First-principles data

Within DFT-r2SCAN, Ni2AgSn (Ama2) is found to have a density of states within about 0.2 eV of the Fermi level of 0.608 states/eV per atom.